DFT results

DFT-r2SCAN gives GaBaGeH [P3m1, no. 156] a band center of the strongest IR absorption of 863 cm^-1, a maximum IR mode intensity of 4252 km/mol, a sum of infrared (IR) band intensities of 8306 km/mol and a highest infrared-active longitudinal optical mode frequency of 1286 cm^-1.